Simulation summary

According to CCSD(T)//ωB97X-D3(BJ), the gas-phase ion-pair formation e⁻ + SiH(NMe2) → SiH⁻ + NMe2⁺ (rearranged) + e⁻ (remark: not checked against measurements) has a thermodynamic threshold (T = 0 K) of 8.60 eV.
At the r²SCAN-D4//ωB97X-D3(BJ) level, the gas-phase ion-pair formation e⁻ + Co(CO)2(NO)(PMe3) → Co(CO)2(PMe3)⁺ + NO⁻ + e⁻ (remark: not checked against measurements) shows a thermodynamic threshold (T = 0 K) of 9.03 eV.
At the CCSD(T)//ωB97X-D3(BJ) level, gas-phase dissociative attachment (e + GeCl$_{3}$(OSiH$_{3}$) → SiH$_{3}$O + GeCl$_{3}$⁻) (remark: not checked against measurements) shows a thermodynamic threshold (T = 0 K) of 0.68 eV.
At the B2GP-PLYP-D3(BJ)//ωB97X-D3(BJ) level, dissociative ionization of isolated AsCl$_{2}$(hexamethyldisilazide) by electron impact, forming AsCl$_{2}$ plus a rearranged hexamethyldisilazide cation and 2 electrons (hmds: bis(trimethylsilyl)amido) (remark: not checked against measurements) shows a thermodynamic threshold (T = 0 K) of 8.87 eV.